DFT results

r2SCAN+rVV10//rev-vdW-DF2 gives OH on the hfac-covered Rh(111) surface (1.3 hfac nm⁻²) (1.57 nm² cell, hfac: hexafluoroacetylacetonate) (remark: the same calculation in rev-vdW-DF2 missed its lab check on clean surfaces; the slab's lower magnetic state isn't used) a formation energy referenced to gas-phase H2O and H2 of -0.31 eV.
rev-vdW-DF2 gives CH2OH adsorbed on Ir(211) precovered with 1.6 (MeCp) per nm² (1.82 nm² cell) (remark: this method missed its lab check on clean surfaces) a formation energy w.r.t. CH4(g) + H2O(g) + H2(g) of 0.47 eV.